DFT results

CH3C(CH)O adsorbed on Al/Rh-terminated RhAl(110) / RPBE//rev-vdW-DF2 (remark: the same calculation in rev-vdW-DF2 missed its lab check) / ΔE_f (vs. CH4(g), H2O(g), H2(g)): 3.85 eV
aniline adsorbed on bare Si0.5Ge0.5(100), with buckled dimers (p(2×2)), coverage 0.82 per nm², intact / ωB97M-V//r2SCAN+rVV10 (remark: the same calculation in r2SCAN+rVV10 missed its lab check; one random arrangement of the alloy) / energy of adsorption, negative when adsorption is favorable: -1.80 eV
fluorinated rutile SnO2(110), with 4.7 terminal F and 4.7 bridging F per nm² / HSE06//r2SCAN+rVV10 (remark: a thin slab's edges, which may be those of its other face) / E_VBM vs. vacuum level: -10.93 eV / CBM energy relative to vacuum: -7.64 eV
MoSi2 (I4/mmm), unsupported (001) film with a thickness of 1.17 nm, made, 9 atomic layers, both faces Si-terminated and cut 1.29 Å above the next Mo layer, with 9.7 O atoms/nm² adsorbed in an ordered layer on the top face, 300 K, current along [110] / RPBE on rescaled r2SCAN geometries (remark: not checked against measurements; partly reconstructed from the ideal cut) / width-normalised ballistic conductance for a chemical potential shift of -0.2 eV: 4.46 G₀/nm / width-normalised ballistic conductance for a chemical potential shift of -0.1 eV: 3.43 G₀/nm / width-normalised ballistic conductance for a chemical potential shift of +0.1 eV: 4.58 G₀/nm / width-normalised ballistic conductance for a chemical potential shift of +0.2 eV: 5.86 G₀/nm
Pca2₁ ZrO2 with 3.12% La on cation sites and 1.56% Cl on anion sites, stress-free, one quasi-random Zr31LaO63Cl cell, single domain, axis 1 the long one and 3 along the polarization as counted from fluorite / LDA (remark: not checked against measurements) / d33: -3.6 pm/V / d31: -1.2 pm/V / d32: -2.9 pm/V / d15: -2.3 pm/V / d24: 8.5 pm/V / d33,f with in-plane substrate clamping, along c: -5.02 pm/V
zinc-blende AlP (F-43m), Si on Al's site, charge +1, no free-carrier scattering, 1e20 defects/cm³ / HSE06 (partly with r2SCAN force constants) + T-matrix and Boltzmann transport (remark: the same calculation in r2SCAN missed its lab check on dopants that give free carriers; the defect's scattering is probably a little low) / avg. phonon-defect relaxation rate 1/τ_def (f = 1 THz): 0.012 ns⁻¹ / avg. phonon-defect relaxation rate 1/τ_def (f = 1.5 THz): 0.064 ns⁻¹ / avg. phonon-defect relaxation rate 1/τ_def (f = 2 THz): 0.24 ns⁻¹ / avg. phonon-defect relaxation rate 1/τ_def (f = 3 THz): 2.8 ns⁻¹ / avg. phonon-defect relaxation rate 1/τ_def (f = 4 THz): 16 ns⁻¹ / avg. phonon-defect relaxation rate 1/τ_def (f = 6 THz): 36 ns⁻¹
free-standing (100) slab of monoclinic (P21/c) ZrO2 with 6 cation layers, with 2 × (O replaced by NH) on each face per 28 Å² cell / r2SCAN+rVV10 (remark: not checked against measurements) / CN_eff (cation layer 1 from the surface, two-face average): 5.7 / CN_eff (cation layer 2 from the surface, two-face average): 6.6 / CN_eff (cation layer 3 from the surface, two-face average): 6.7
the reaction Al(N(CH3)2)2* + Ta(CH3)3Cl2* → Al(N(CH3)2)2Cl* + Ta(CH3)3Cl* on Al-terminated Al3Ta(110) / rev-vdW-DF2 (remark: the program warned about an electronic state) / transition-state Ta–Cl bond length for the bond being broken: 3.17 angstrom / transition-state Al–Cl distance for the bond being formed: 3.75 angstrom / magnitude of the TS imaginary frequency with the slab atoms held fixed: 74 cm^-1 / change in forward activation energy on including zero-point energy: 0.08 eV
the gas-phase abstraction InCl3 + H → InCl2 + HCl / ωB97X-D3(BJ) / first reactant's reacting In–Cl bond length: 2.28 angstrom / Mayer bond order (MBO) of the reactive In–Cl bond in the first reactant: 1.06 / Hirshfeld charge of In in the first reactant: 0.67 e
aqueous conversion of [Hg(C2H5NO2)(OH)(H2O)]⁺ (seesaw, singlet, ligand bound by 1 amine N and 1 carboxyl O, protonated at carboxyl O) to [Hg(C2H5NO2)(OH)(H2O)2]⁺ (seesaw, singlet, ligand bound by 1 carboxyl O, protonated at amine N), balanced by liquid water; ligand, in any protonation state: glycinate / ωB97M-V/SMD//B3LYP-D4 with 12 explicit outer waters and a learned potential's vibrations (remark: not checked against measurements; unsure by about 10 kJ/mol) / standard-state Gibbs free energy change (25 °C): 22.0 kJ mol⁻¹
gaseous SiMe2Cl, name: chlorodimethylsilicon / B2GP-PLYP-D3(BJ)//ωB97X-D3(BJ) (remark: not checked against measurements) / IP_vert: 7.83 eV / IE_ad: 6.67 eV / VEA: 0.68 eV / vertical electron detachment energy of the anion: 2.11 eV
the gas-phase reaction BBr3(NH2Me) → BBr3 + MeNH2 / a collision-limit estimate on ωB97M-V//PBE0-D3(BJ) (remark: not checked against measurements) / log10 k_∞ (s⁻¹), upper bound, 200 °C: 3.3 / log10 k_∞ (s⁻¹), upper bound, 300 °C: 5.9 / log10 k_∞ (s⁻¹), upper bound, 400 °C: 7.7
monoclinic HfO2 (P21/c), C_i, charge +4, C1 symmetry, local vibrational mode: the 2nd highest of 4 / r2SCAN (remark: its lab check passed, but had no case like this; the structure may be metastable in r2SCAN) / Δω_harm (¹²C→¹³C at defect C): -30.8 cm^-1 / ¹⁶O → ¹⁸O isotope shift of the harmonic frequency for an O atom 1.39 Å from the defect C atom: -5.9 cm^-1
La in place of Hf at the 180° domain wall on (010) in polar orthorhombic (Pca21) HfO2, with the tetragonal pattern kept and the polar layers in register, at -1% biaxial strain across the polar axis, charge -1, defect at (0, 0, 0) of the non-polar parent's cell, one defect per 53 Å² of wall / r2SCAN+rVV10 / minimum La bond length at the lowest-energy domain-wall site: 2.22 angstrom / AIM charge of La (Bader partitioning) at its optimal site at the domain wall: 2.14 e / shortest La bond length in the preferred domain: 2.21 angstrom / Bader atomic charge of La in the domain where it is most stable: 2.14 e
aqueous cleavage of the Si-Si bond of SiH2(OH)-SiH2CH3 (a cluster model of carbon-doped silicon) by HF2⁻, 3 further explicit waters, etchant at 1 mol/L, associative path / ωB97M-V/SMD//B3LYP-D4 (remark: this method missed its lab check) / Gibbs free energy barrier at 25 °C (largest rise from the reactants or any preceding minimum): 89.5 kJ mol⁻¹ / log10(k_Eyring/s⁻¹) per bond at 25 °C with 1 mol/L etchant: -2.9 / log_10 of the per-bond second-order Eyring rate constant (M⁻¹ s⁻¹) at 25 °C in the dilute limit: -2.9
Ni impurity at the Σ5 (310)[001] symmetric tilt grain boundary in face-centered cubic Ag, substituting on the most compressed Ag site, one solute atom per 1.07 nm² / r2SCAN (remark: this method missed its lab check) / E_seg relative to a substitutional site in bulk Ag (negative if bound): 0.00 eV
pristine Mo(110), C atom (bonded to 2 H, C and Ga) of intact adsorbed GaEt3, coverage 0.89 per nm² / PBEsol ΔSCF on r2SCAN+rVV10 geometries (remark: not checked against measurements; at best metastable, as a reacted form is lower) / core-level C 1s binding-energy shift (relative to C bonded to 2 H, C and Ga in gaseous GaEt3, after adding the adsorbate-free surface's work function): -1.03 eV
gaseous IrCl(NH2), name: amidochloroiridium / ωB97X-D3(BJ) (remark: a ground state's spin is unsure) / zero-point vibrational energy: 0.721 eV / smallest harmonic wavenumber: 35 cm^-1 / highest ν_harm: 3592 cm^-1
amorphous SiO2 with 4.1 OH per nm², reaction OH* + APTES → C9H22NO3Si* + H2O (APTES = (3-aminopropyl)triethoxysilane), 1.45 nm² cell, gas at 10 Pa / transition-state theory on ωB97M-V//r2SCAN+rVV10 (remark: r2SCAN+rVV10 missed its lab check on sticking probabilities; a lower path may exist; one patch of a glass that a learned potential made; the slab has a lower form; with estimated vibrations) / log₁₀ of the net reaction rate per surface site (s⁻¹) at 150 °C, side reactions ignored: -7.0 / log₁₀ of the net reaction rate per surface site (s⁻¹) at 250 °C, side reactions ignored: -4.6 / log₁₀ of the net reaction rate per surface site (s⁻¹) at 350 °C, side reactions ignored: -4.6 / log₁₀ of the net reaction rate per surface site (s⁻¹) at 450 °C, side reactions ignored: -4.6
Zr_Al at the Σ3 (111)[1-10] STGB in CsCl-type NiAl, substituting for Al 1.8 Å from the boundary plane, one solute atom per 0.57 nm² / r2SCAN (remark: not checked against measurements) / segregation energy relative to a substitutional site in bulk NiAl (negative = favorable segregation): -0.92 eV
product complex for the gas-phase ligand-exchange reaction WCl5 + SiH(CH3)3 → WHCl4 + SiCl(CH3)3, doublet / PBE0-D3(BJ)//ωB97X-D3(BJ) (remark: not checked against measurements; strong spin-orbit coupling is left out) / H_rel (298 K, separated reactants as zero): -61.5 kJ mol⁻¹
amorphous InGaZnO4, O atom (bonded to 1 In, 1 Ga and 1 Zn; 2.73 Å from the defect) at an O vacancy holding two H (charge +2; as one H on metal and a hydroxyl; the missing O was bonded to 1 In, 1 Ga and 1 Zn; nearest metals Zn at 1.9 Å, Ga at 2.0 Å, In at 2.5 Å, Ga at 2.7 Å and Ga at 3.1 Å) / r2SCAN (remark: such values missed their lab check; a learned potential made the glass) / electric quadrupole coupling constant C_Q of the O-17 nucleus: 4.51 MHz / EFG tensor asymmetry: 0.77
Ag substitutional at the Se site of freestanding single-layer 2H-MoSe2 / HSE06 (remark: such sites, shapes and spins missed their lab check) / M_tot (spin only, q = +1): 0.0 μ_B / distance from Ag to the nearest Mo atom, charge state q = +1: 2.85 angstrom / Ag Bader charge, charge state +1: 0.11 e / M_tot (spin only, q = 0): 1 μ_B / distance from Ag to the nearest Mo atom, charge state q = 0: 2.83 angstrom / Ag Bader charge, charge state 0: 0.09 e
Al (Fm-3m), H-H pair (interstitial H), 108-site supercell, 1.93 Å apart, sharing 3 host neighbours, one H beside 4 Al, one H beside 6 Al / r2SCAN / relaxation volume change ΔV_rel on pairing: -1.7 Å^3 / maximum host-atom displacement: 0.14 angstrom / q_Bader(H), lower of 2 distinct values: -1.30 e / Bader charge on H (higher of 2 distinct values): -1.13 e / d_min(H–Al), lower of 2 distinct values: 1.80 angstrom / longer of the 2 distinct H–Al nearest-neighbour distances: 1.95 angstrom